ordered AlAs0.8Sb0.2 (I-4, #82) (-0.8% uniaxial strain along [001]) was studied in GFN1-xTB (tight binding), where its strain-induced change in total energy equals 0.190 meV/atom and its uniaxial stress (tension positive) equals -0.338 GPa.
Within rVV10, GaInS3 (Cmc2_1, #36) (+1.5% biaxial strain in the (010) plane) is found to have a strain-induced change in total energy of 3.726 meV/atom and a mean in-plane stress (negative in compression) of 1.696 GPa.
Sc4In3N7 (R3m) (-1.5% uniaxial strain along [0001]) was studied in DFT (PBEsol), where its strain-induced change in total energy equals 2.802 meV/atom and its uniaxial stress (tension positive) equals -5.062 GPa.
Within vdW-DF3-opt2, Hf2N3Na (P-3m1, #164) (+0.5% biaxial strain in the (0001) plane) is found to have a strain-induced change in total energy of 0.749 meV/atom and a mean in-plane stress (negative in compression) of 2.324 GPa.
Mg2N2Zn (I4/mmm, #139) (-1% uniaxial strain along [100]) was studied in DFT (r2SCAN), where its strain-induced change in total energy equals 1.109 meV/atom and its uniaxial stress (tension positive) equals -2.674 GPa.
B4NP3 (Imm2, #44) (+1% biaxial strain in the (010) plane) was studied in GFN1-xTB (tight binding), where its strain-induced change in total energy equals 5.558 meV/atom and its mean in-plane stress (negative in compression) equals 6.177 GPa.
Within DFT (PBEsol), CdHg3Te4 (Amm2) (+1.8% shear strain between [001] and [100]) is found to have a strain-induced change in total energy of 0.633 meV/atom and a shear stress component of 0.347 GPa.
ordered Si0.5Ge0.25Sn0.25 (Cm, #8) (-1.5% uniaxial strain along [010]) was studied in BEEF-vdW, where its strain-induced change in total energy equals 1.923 meV/atom and its uniaxial stress (tension positive) equals -1.536 GPa.
CdMg2O3 (P-3m1, #164) (+0.8% biaxial strain in the (10-10) plane) was studied in DFT (r2SCAN), where its strain-induced change in total energy equals 1.234 meV/atom and its mean in-plane stress (negative in compression) equals 2.583 GPa.
B2NP (Pmc21) (-3.6% biaxial strain in the (100) plane, other dimensions held) was studied in GFN1-xTB (tight binding), where its strain-induced change in total energy equals 50.79 meV/atom and its mean in-plane stress (negative in compression) equals -27.80 GPa.
Within PET-MAD-S 1.6 (machine-learned potential), Al2NP (Pmn21) (+2% biaxial strain in the (001) plane, other dimensions held) is found to have a strain-induced change in total energy of 11.90 meV/atom and a mean in-plane stress (negative in compression) of 6.235 GPa.
hexagonal perovskite Ba5O15Ta4 (+1.6% uniaxial strain along [1-100], other dimensions held) was studied in DFT (r2SCAN), where its strain-induced change in total energy equals 2.769 meV/atom and its uniaxial stress (tension positive) equals 3.766 GPa.